Calculated properties

Compound	Space group	Theory	Average distance from the Y site to its 4 nearest neighbors [angstrom]
YAlPAs	Cc, no. 9	HSE06	2.854